crystal & symmetry & functional & result \\
\hline
HgThV2O8 & I-4m2 & Boltzmann equation in r²SCAN & share of the lattice thermal conductivity that is tunnelling between modes at 300 K by the Boltzmann equation in r2SCAN 25.00 %; ratio of the best direction's lattice thermal conductivity to the worst's at 300 K by the Boltzmann equation in r2SCAN 1.05; lattice thermal conductivity in its worst direction at 300 K by the Boltzmann equation in r2SCAN 1.68 W/(m K); mean width of the phonons, as a share of their frequency, at 300 K by the Boltzmann equation in r2SCAN 5.50 %; mean lattice thermal conductivity in r2SCAN at 300 K 1.7 W/(m K) \\
trirutile-type magnesium tantalate & - & Boltzmann equation in r²SCAN & share of the lattice thermal conductivity that is tunnelling between modes at 300 K by the Boltzmann equation in r2SCAN 8.37 %; mean width of the phonons, as a share of their frequency, at 300 K by the Boltzmann equation in r2SCAN 2.97 %; mean lattice thermal conductivity at 300 K by the Boltzmann equation in r2SCAN 6.52 W/(m K); mean lattice thermal conductivity in r2SCAN at 300 K in grains of 50 nm 4 W/(m K) \\
rhombohedral Li₂TaNbO₆ & R3 & Boltzmann equation in r²SCAN & share of the lattice thermal conductivity that is tunnelling between modes at 300 K by the Boltzmann equation in r2SCAN 8.95 %; ratio of the best direction's lattice thermal conductivity to the worst's at 300 K by the Boltzmann equation in r2SCAN 1.33; lattice thermal conductivity in r2SCAN at 300 K in the worst direction 4.42 W/(m K); mean width of the phonons, as a share of their frequency, at 300 K by the Boltzmann equation in r2SCAN 2.79 %; mean lattice thermal conductivity at 300 K by the Boltzmann equation in r2SCAN 4.91 W/(m K) \\
wurtzite-stannite copper zinc germanium sulfide & - & Boltzmann equation in r²SCAN & share of the lattice thermal conductivity that is tunnelling between modes at 300 K by the Boltzmann equation in r2SCAN 2.01 %; ratio of the best direction's lattice thermal conductivity to the worst's at 300 K by the Boltzmann equation in r2SCAN 1.21; lattice thermal conductivity in its worst direction at 300 K by the Boltzmann equation in r2SCAN 7.71 W/(m K); mean width of the phonons, as a share of their frequency, at 300 K by the Boltzmann equation in r2SCAN 2.61 %; mean lattice thermal conductivity in r2SCAN at 300 K 8.67 W/(m K) \\